DFT (PBE) run on monoclinic Al6N4AsP (Cm, #8) finished: heat of formation = -0.89 eV/atom
DFT (LDA) run on hexagonal PbCdSSe (P63mc, #186) (remark: doubtful: it includes the strain energy of another functional's geometry) finished: heat of formation = -0.46 eV/atom
SevenNet-0 (machine-learned potential) run on Nb2Mo3 (C2/m) finished: heat of formation = -0.17 eV/atom
rev-vdW-DF2 run on WMoSe4 (Pmma) (remark: doubtful: it includes the strain energy of another functional's geometry) finished: heat of formation = -0.61 eV/atom
DFT (PBE) run on Ge2Sb2Se2S3 (Cm) finished: heat of formation = -0.21 eV/atom
PW91 run on PbGeO4 (Pmn21) (remark: doubtful: it includes the strain energy of another functional's geometry) finished: heat of formation = -1.13 eV/atom
DFT (PBEsol) run on InB2P3 (Imm2) finished: heat of formation = -0.13 eV/atom
optB88-vdW run on trigonal Hf3S3Te2Se (P31m, #157) (remark: doubtful: it includes the strain energy of another functional's geometry) finished: heat of formation = -1.46 eV/atom
DFT (LDA) run on Na3LiH8O4Cl4 (C2/m) (remark: doubtful: it includes the strain energy of another functional's geometry) finished: heat of formation = -1.53 eV/atom
DFT (PBE) run on orthorhombic ordered SnS0.5Se0.5 (Pmc21, #26) (remark: doubtful: it includes the strain energy of another functional's geometry) finished: heat of formation = -0.42 eV/atom
rSCAN run on antiperovskite Ca3NBi (Pm-3m, #221) (remark: doubtful: it includes the strain energy of another functional's geometry) finished: heat of formation = -1.19 eV/atom
PET-MAD-S 1.6 (machine-learned potential) run on orthorhombic La3Ag2Au2Sn4 (Imm2, #44) finished: heat of formation = -0.71 eV/atom
DFT (r2SCAN) run on orthorhombic WCoIr (Imma, #74) (remark: doubtful) finished: heat of formation = 0.09 eV/atom
revPBE run on monoclinic Ti2SiTe6 (C2/m, #12) (remark: doubtful: it includes the strain energy of another functional's geometry) finished: heat of formation = -0.44 eV/atom
DFT (PBE) run on monoclinic Zn3Ga2GeO8 (Cm, #8) finished: heat of formation = -1.56 eV/atom
SevenNet-l3i5 (machine-learned potential) run on 2H-niobium disulphide, two-dimensional structure, thickness 1 layer (remark: doubtful: it includes the strain energy of another functional's geometry) finished: heat of formation = -1.02 eV/atom